At the DFT (PBEsol) level, tetragonal Co₂InSn (P4mm, no. 99) (at 4 GPa) shows an a-axis length of 3.366 Å, a cell length c of 5.428 Å, a ρ_calc of 9.488 g/cm^3, an average nearest-neighbor distance ⟨dNN⟩ of 2.548 Å and a mean distance between the cobalt site and the 10 closest atoms of 2.710 Å.

At the DFT (PBE) level, tetragonal Co₄NiAl₅ (P4/m, no. 83) ((001) biaxial strain, ε = -1.2%) shows an a-axis length of 6.341 Å, a cell length c of 2.911 Å, a ρ_calc of 6.090 g/cm^3, an average nearest-neighbor distance ⟨dNN⟩ of 2.473 Å, a minimum first-shell coordination distance d_min of Al of 2.468 Å and a distance from Al to its farthest first-shell neighbor of 2.911 Å.

At the DFT (PBE) level, monoclinic Bi₄PO₄Cl (C2/m, no. 12) ((001) biaxial strain, ε = -2%) shows an a-axis length of 12.36 Å, a b lattice parameter of 3.807 Å, a cell length c of 8.259 Å, a ρ_calc of 8.452 g/cm^3, an average nearest-neighbor distance ⟨dNN⟩ of 2.392 Å and a minimum first-shell coordination distance d_min of Bi of 2.216 Å.

In experiments on Ba2Sb (I4/mmm), a = 5.22, c = 18.46 Å (La2Sb type, X-ray diffraction) and the density is 5.23 g/cm³ (La2Sb type, X-ray diffraction). According to DFT (PBE), tetragonal Ba₂Sb (I4/mmm, no. 139) has an a-axis length of 5.288 Å, a cell length c of 19.04 Å, a ρ_calc of 4.945 g/cm^3, an average nearest-neighbor distance ⟨dNN⟩ of 3.585 Å, a minimum first-shell coordination distance d_min of Sb of 3.544 Å and a distance from Sb to its farthest first-shell neighbor of 3.844 Å.